formula  space group  system  method  result
Heusler TaRu₂Al  #225  -  PET-OMat-S (machine-learned potential)  volume 15 Å³/atom
Bi₂Te₃ (dibismuth tritelluride)  #166  two-dimensional structure, 3-layer slab  LDA  mean electron mass 0.07 m_e